Simulation summary

Crystal; Symmetry; Functional; Remark; Result
rhombohedral Sn2 Te3; R-3m, #166; Boltzmann equation in r²SCAN+rVV10; "without scattering by electrons; metallic, and in good metals electrons carry most of the heat; the lattice part leaves out scattering by electrons, so may be too high"; "ratio of the lattice thermal conductivity in r2SCAN with dispersion forces at 300 K in the best direction to that in the worst 2.97; lattice thermal conductivity in r2SCAN with dispersion forces at 300 K in the worst direction 0.77 W/(m K); mean lattice thermal conductivity at 300 K by the Boltzmann equation in r2SCAN 1.79 W/(m K)"
rhombohedral Bi1 Gd1 Te3; R3m, #160; Boltzmann equation in r²SCAN+rVV10; without scattering by spins; "ratio of the lattice thermal conductivity in r2SCAN with dispersion forces at 300 K in the best direction to that in the worst 2.86; lattice thermal conductivity in its worst direction at 300 K by the Boltzmann equation in r2SCAN 0.91 W/(m K); mean lattice thermal conductivity at 300 K by the Boltzmann equation in r2SCAN 2.04 W/(m K)"
monoclinic As1 In1 Te3; P21/m, #11; Boltzmann equation in r²SCAN+rVV10; without scattering by electrons; "ratio of the lattice thermal conductivity in r2SCAN with dispersion forces at 300 K in the best direction to that in the worst 3.38; lattice thermal conductivity in its worst direction at 300 K by the Boltzmann equation in r2SCAN 0.47 W/(m K); mean lattice thermal conductivity at 300 K by the Boltzmann equation in r2SCAN 1.11 W/(m K)"
tetragonal Ag1 Cu1 Sn1 Te4 Zn1; I-4, #82; Boltzmann equation in r²SCAN+rVV10; without scattering by electrons; "ratio of the lattice thermal conductivity in r2SCAN with dispersion forces at 300 K in the best direction to that in the worst 1.2; lattice thermal conductivity in r2SCAN with dispersion forces at 300 K in the worst direction 2.94 W/(m K); mean lattice thermal conductivity at 300 K by the Boltzmann equation in r2SCAN 3.33 W/(m K)"
Ag2BeSnTe4; I-42m; Boltzmann equation in r²SCAN+rVV10; without scattering by electrons; "ratio of the lattice thermal conductivity in r2SCAN with dispersion forces at 300 K in the best direction to that in the worst 1.47; lattice thermal conductivity in r2SCAN with dispersion forces at 300 K in the worst direction 1.49 W/(m K); mean lattice thermal conductivity at 300 K by the Boltzmann equation in r2SCAN 1.96 W/(m K)"
orthorhombic Se1 Si2; Cmcm, #63; Boltzmann equation in r²SCAN+rVV10; without scattering by electrons; "ratio of the lattice thermal conductivity in r2SCAN with dispersion forces at 300 K in the best direction to that in the worst 15.2; lattice thermal conductivity in its worst direction at 300 K by the Boltzmann equation in r2SCAN 2.04 W/(m K); mean lattice thermal conductivity at 300 K by the Boltzmann equation in r2SCAN 20.03 W/(m K)"
trigonal Mg1 Te5 Zn4; P3m1, #156; Boltzmann equation in r²SCAN+rVV10; -; "ratio of the lattice thermal conductivity in r2SCAN with dispersion forces at 300 K in the best direction to that in the worst 1.65; lattice thermal conductivity in r2SCAN with dispersion forces at 300 K in the worst direction 7.53 W/(m K); mean width of the phonons, as a share of their frequency, in r2SCAN with dispersion forces at 300 K 1.0 %; mean lattice thermal conductivity at 300 K by the Boltzmann equation in r2SCAN 10.79 W/(m K)"
rhombohedral Ge1 Si3 Te4; R3m, #160; Boltzmann equation in r²SCAN+rVV10; without scattering by electrons; "ratio of the lattice thermal conductivity in r2SCAN with dispersion forces at 300 K in the best direction to that in the worst 1.33; lattice thermal conductivity in r2SCAN with dispersion forces at 300 K in the worst direction 3.87 W/(m K); mean lattice thermal conductivity at 300 K by the Boltzmann equation in r2SCAN 4.71 W/(m K)"